With r²SCAN, we obtain for SmGa [Cmcm] a modulus of rigidity of 38.7 GPa, an E-modulus of 96.9 GPa, a Poisson's ratio ν of 0.25, a crystallographic density D_x of 7.22 g/cm^3, a bulk modulus of 65.3 GPa and a universal anisotropy index A^U of 0.37.
With r²SCAN, we obtain for hexagonal MgNiAl9 [P6_3/mmc, No. 194] a modulus of rigidity of 35.6 GPa, an E-modulus of 93.0 GPa, a Poisson's ratio ν of 0.31, a crystallographic density D_x of 2.87 g/cm^3, a bulk modulus of 79.8 GPa and a universal anisotropy index A^U of 0.51.
Calculations on GaAl2Te3 [C2/m] with r2SCAN+rVV10 yield a modulus of rigidity of 13.5 GPa, an E-modulus of 33.6 GPa, a Poisson's ratio ν of 0.25, a crystallographic density D_x of 4.50 g/cm^3, a bulk modulus of 18.6 GPa and a universal anisotropy index A^U of 2.7.
Calculations on Y6P2Te3S [C2/m] with r2SCAN+rVV10 yield a modulus of rigidity of 50.7 GPa, an E-modulus of 125 GPa, a Poisson's ratio ν of 0.24, a crystallographic density D_x of 5.51 g/cm^3, a bulk modulus of 79.3 GPa and a universal anisotropy index A^U of 0.90.
With r²SCAN, we obtain for Ca2ScPt2 [C2/c] a modulus of rigidity of 20.8 GPa, an E-modulus of 56.4 GPa, a Poisson's ratio ν of 0.36, a crystallographic density D_x of 7.09 g/cm^3, a bulk modulus of 61.4 GPa and a universal anisotropy index A^U of 1.5.
With r²SCAN, we obtain for Ca2RuRhSi2 [P-4m2] a modulus of rigidity of 53.8 GPa, an E-modulus of 132 GPa, a Poisson's ratio ν of 0.22, a crystallographic density D_x of 4.77 g/cm^3, a bulk modulus of 70.2 GPa and a universal anisotropy index A^U of 1.2.
With r2SCAN+rVV10, we obtain for xilingolite (Pb3Bi2S6) a modulus of rigidity of 22.9 GPa, an E-modulus of 59.8 GPa, a Poisson's ratio ν of 0.30, a crystallographic density D_x of 7.10 g/cm^3, a bulk modulus of 50.6 GPa and a universal anisotropy index A^U of 0.84. Experiment gives it a density of 7.07 g/cm³ (xilingolite, calculated from measured cell, X-ray cell).
Calculations on tetragonal SrPtGa3 [I4mm, No. 107] with r²SCAN yield a modulus of rigidity of 33.2 GPa, an E-modulus of 87.2 GPa, a Poisson's ratio ν of 0.31, a crystallographic density D_x of 7.99 g/cm^3, a bulk modulus of 76.3 GPa and a universal anisotropy index A^U of 0.27.